Calculated properties

Crystal  Space group  Functional  Remark  Heat of formation [eV/atom]
W3Mo intermetallic  Pm-3n, cubic  MACE-MPA-0 (machine-learned potential)  -  0.2
copper scandium gallium oxide Cu2ScGaO4  P-3m1, trigonal  GGA-PBE  -  -1.8
Li4Au2SnPb intermetallic  R3m, rhombohedral  r²SCAN  doubtful: it includes the strain energy of another functional's geometry  -0.5
In4GaN2As3  R3m  vdW-DF-C09  -  -0.1